Calculated properties

tetragonal Mo$_2$Ni (space group I4/mcm, tetragonal) by r²SCAN → theoretical density 9.919 g/cm3, average nearest-neighbour interatomic distance 2.484 Å, unit-cell parameter a 5.923 Å, unit-cell parameter c 4.783 Å, mean distance between the molybdenum site and the 15 closest atoms 2.883 Å